bare TiN(100), C atom (bonded to 3 H and O; one of 4 alike) of intact adsorbed Hf(OMe)4, coverage 0.86 per nm² | r2SCAN ΔSCF on r2SCAN+rVV10 geometries (remark: not checked against measurements) | core-level C 1s binding-energy shift (relative to C bonded to 3 H and O in gaseous Hf(OMe)4, after adding the adsorbate-free surface's work function) -1.93 eV | initial-state part of the C 1s shift (relative to C bonded to 3 H and O in gaseous Hf(OMe)4, after adding the adsorbate-free surface's work function) 0.31 eV | final-state (screening) part of the C 1s shift (relative to C bonded to 3 H and O in gaseous Hf(OMe)4, after adding the adsorbate-free surface's work function) -2.24 eV
bare Ru(0001), C atom (bonded to 2 H, C and S) of intact adsorbed BuSH, coverage 0.99 per nm² | RPBE ΔSCF on r2SCAN+rVV10 geometries (remark: not checked against measurements; at best metastable, as a reacted form is lower) | core-level C 1s binding-energy shift (relative to C bonded to 2 H, C and S in gaseous BuSH, after adding the adsorbate-free surface's work function) -1.43 eV
α-cristobalite SiO2(101) with 4.9 single silanols per nm², C atom (bonded to 3 H and C; one of 4 alike) of intact adsorbed Ti(OEt)4, coverage 0.61 per nm² | PBEsol ΔSCF on r2SCAN+rVV10 geometries (remark: not checked against measurements) | core-level C 1s binding-energy shift (relative to C bonded to 3 H and C in gaseous Ti(OEt)4) -0.46 eV
amorphous HfO2 with 6.7 OH per nm², C atom (bonded to 3 H and C; the lower in binding energy of 2 such) of intact adsorbed iPrOH, coverage 0.84 per nm² | HSE06 ΔSCF on r2SCAN+rVV10 geometries (remark: not checked against measurements; one small patch, and a learned potential made the glass) | core-level C 1s binding-energy shift (relative to C bonded to 3 H and C in gaseous iPrOH) -0.99 eV
hydroxylated α-Al2O3(0001) surface with 15.3 bridging OH groups per nm², C atom (in CH4Al; bonded to 3 H and Al) of reacted AlMe (turned into CH4Al (with H from the slab, on O)), θ = 0.73 nm⁻² | r2SCAN ΔSCF on r2SCAN+rVV10 geometries (remark: not checked against measurements; other products may be lower) | core-level C 1s binding-energy shift (relative to C bonded to 3 H and Al in gaseous AlMe) -1.66 eV | initial-state part of the C 1s shift (relative to C bonded to 3 H and Al in gaseous AlMe) -0.88 eV | final-state (screening) part of the C 1s shift (relative to C bonded to 3 H and Al in gaseous AlMe) -0.78 eV
InGaZnO4 (amorphous, bare surface), C atom (in C2H5; bonded to 3 H and C) of reacted ZnEt2 (split into C2H5Zn (on O) and C2H5 (on In)), θ = 0.86 nm⁻² | r2SCAN ΔSCF on r2SCAN+rVV10 geometries (remark: not checked against measurements; one small patch, and a learned potential made the glass; other products may be lower) | core-level C 1s binding-energy shift (relative to C bonded to 3 H and C in gaseous ZnEt2) 0.20 eV | initial-state part of the C 1s shift (relative to C bonded to 3 H and C in gaseous ZnEt2) 1.47 eV | final-state (screening) part of the C 1s shift (relative to C bonded to 3 H and C in gaseous ZnEt2) -1.27 eV
Si, substitutional C dopant adjacent to a substitutional N dopant, charge -1, atom: C with 3 Si at 1.86 to 1.87 Å, part of the defect | PBEsol ΔSCF on r2SCAN geometries (remark: such values missed their lab check; one k-point can split like atoms by about 0.3 eV) | C 1s core-level binding energy shift relative to substitutional C on the Si site in charge state 0 -1.98 eV
clean NiSi(010) (Pnma setting, b the shortest axis), C atom (bonded to 3 H and Al, and to Ni of the surface; C-Al 2.08 Å, C-surface Ni 2.20 Å) of intact adsorbed AlMe3, θ = 0.89 nm⁻² | RPBE ΔSCF on r2SCAN+rVV10 geometries (remark: not checked against measurements; the thin slab distorts; the surface is metastable, as it has a lower form; at best metastable, as a reacted form is lower) | ΔBE(C 1s) vs. C bonded to 3 H and Al in AlMe3(g) (adsorbate-free surface work function added) -1.28 eV